Computed values

rev-vdW-DF2 gives Al(CH3)2I adsorbed on Al/Cu-terminated η2-CuAl(001) (axes b < c < a) (remark: this method missed its lab check on binding energies) a harmonic Gibbs free energy of adsorption at 10 Pa and 200 °C of -0.32 eV, a harmonic Gibbs free energy of adsorption at 10 Pa and 300 °C of -0.03 eV and a harmonic Gibbs free energy of adsorption at 10 Pa and 400 °C of 0.25 eV.